Simulation summary

crystal & space group & case & method & remark & result \\
\hline
reaction Ru(dmpd)2* → Ru(dmpd)* + dmpd* on Ru(0001) precovered with 7.5 NH per nm² & - & 1.59 nm² cell, dmpd: 2,4-dimethylpentadienyl & harmonic transition-state theory on rev-vdW-DF2 & this method missed its lab check on clean surfaces' barriers; the layer has a lower arrangement that the search missed; the saddle has no imaginary mode on a rigid slab; the saddle is mainly another motion than the bond's breaking; may be too fast, as any rise to the separated fragments isn't counted & log10 of the forward rate coefficient in s⁻¹ at 200 °C -5.6; log10 of the forward rate coefficient in s⁻¹ at 300 °C -2.5; log10 of the forward rate coefficient in s⁻¹ at 400 °C -0.4; decadic logarithm of the reactive sticking coefficient at 300 °C in the absence of blocking by the layer -17.8 \\
amorphous InZnO_x (In/Zn = 1/5) & - & O atom (bonded to 4 Zn; 3.04 Å from the defect) at interstitial H (charge -1; as a hydroxyl; nearest metals Zn at 2.2 Å, Zn at 2.3 Å, Zn at 2.4 Å, Zn at 2.4 Å and Zn at 2.5 Å) & HSE06 on r²SCAN geometries & such values missed their lab check; a learned potential made the glass; metals trap two of the electrons, and in HSE06 such forms are almost never as stable as charge +1; includes a lasting rearrangement of the glass & oxygen-17 quadrupolar coupling C_Q 1.94 MHz \\
gaseous InCl(OH) & - & name: chloro(hydroxo)indium & binary-encounter-Bethe (BEB) theory on G0W0 levels//ωB97X-D3(BJ) & not checked against measurements & 70 eV total electron ionisation (EI) cross-section 9.82 Å²; 100 eV total electron ionisation (EI) cross-section 9.69 Å²; 200 eV total electron ionisation (EI) cross-section 7.99 Å²; 500 eV total electron ionisation (EI) cross-section 4.90 Å²; 1000 eV total electron ionisation (EI) cross-section 3.04 Å² \\
amorphous InZnO_x (In/Zn = 2/1) & - & 12 O atoms (those within 4 Å of the defect) at interstitial H (charge -1; as H on metal; nearest metals In at 1.8 Å, In at 1.9 Å, In at 3.0 Å, In at 3.4 Å and Zn at 3.7 Å) & r²SCAN & not checked against measurements; a learned potential made the glass; usually not the lowest form at this charge; includes a lasting rearrangement of the glass; without the cell's charged background, about 0.2 eV higher per unit of positive charge & initial-state contribution to the mean oxygen 1s binding-energy shift from the same atoms in the absence of the defect 0.15 eV \\
amorphous Al$_2$O$_3$ with a surface fluorine density of 7.2 nm⁻² & - & surface F atom (bonded to Al, and to Al of the adsorbate; 0.3 Å above the adsorbate-free surface's top heavy atom) beside intact adsorbed AlMe2(OiPr), coverage = 0.90/nm2 & r²SCAN+rVV10 & one small patch, and a learned potential made the glass; the surface is metastable, as it has a lower form; a bond of the surface opens & interatomic distance between bonded F and Al atoms 1.75 Å; surface–adsorbate F–Al bond length 1.85 Å \\
hexagonal La$_2$O$_3$ & P-3m1 & $\mathrm{Co_{La}}$ center, charge +1, spin 5/2, about C3v symmetry, nucleus: La with 7 O at 2.32 to 2.72 Å, 3.35 Å from the atom with the most spin, mean of 3 alike & DD-PBE0 on HSE06 geometries & - & Voronoi spin population of the atom -0.001 electrons \\
amorphous In-Zn oxide (In:Zn = 5:1) & - & In atom (with a share of the trapped electrons; neighbours O at 2.12, 2.13, 2.23 and 2.34 Å; nearest metal In at 2.90 Å; 1.53 Å from the defect) at an O vacancy (charge 0; the missing O was bonded to 3 In; nearest metals In at 1.5 Å, In at 1.9 Å, In at 2.7 Å, In at 2.8 Å and Zn at 2.9 Å) & HSE06 on r²SCAN geometries & such values missed their lab check, which had only other elements; a learned potential made the glass; the sign means little, as η is near 1 & C_Q(¹¹⁵In) -146 MHz; quadrupole asymmetry parameter η 0.90 \\
pristine GaN(10-10) & - & ordered monolayer of the thiol C4H10S (R-SH → RS* + H*, R = butyl, H* on a surface anion) & rev-vdW-DF2 & this kind of calculation missed its lab check & most stable coverage by energy per molecule (among 2.43, 3.04 and 4.06) 3.04 molecules/nm² \\
one excess Ti atom in methyl-terminated silicate glass (SiCOH) having 2 methyl groups per 3 Si atoms & - & charge q = +2, E$_F$ − E$_{VBM}$ = E$_g$/2, mean of the per-cell minimum-energy sites & r²SCAN+rVV10 on r²SCAN geometries & not checked against measurements; the glass is a bond-switching model & heat of solution relative to bulk Ti 1.71 eV; solution energy relative to a free Ti atom -3.16 eV \\
CoAl & Pm-3m & under uniaxial strain perpendicular to (110), in-plane lattice parameters fixed & r²SCAN & run without spin, though a magnetic state lies lower at the highest stress; past the first instability in r2SCAN & minimum phonon frequency over q-points commensurate with a small supercell at a tensile strain of 15% (excluding acoustic modes at Γ, imaginary given as negative) 3.10 THz; minimum phonon frequency over q-points commensurate with a small supercell at a tensile strain of 18% (excluding acoustic modes at Γ, imaginary given as negative) 2.44 THz; minimum phonon frequency over q-points commensurate with a small supercell at a tensile strain of 21% (excluding acoustic modes at Γ, imaginary given as negative) 0.97 THz \\
Ni$_2$Al$_3$ & P-3m1 & $\mathrm{Ag_{Ni}}$ center & r²SCAN & not checked against measurements & solution energy of Ag relative to bulk Ag and bulk Ni 1.78 eV \\
slab of GaN with Si$_3$N$_4$-covered polar faces & - & Ga atom (bonded to 1 H at 1.80 Å and 4 N at 1.98 to 2.03 Å; bonded to the added H; 4.0 Å into the GaN from the interface at the N face (000-1) of GaN) at interstitial H (charge -1; 4.7 Å into the GaN from the interface at the N face (000-1) of GaN) in a stack & r²SCAN ΔSCF on HSE06 geometries & atoms' shifts narrowly missed their lab check; one small model of the interface & ΔE$_B$(Ga 2p) with respect to the mean E$_B$ inside the GaN without the defect -0.61 eV \\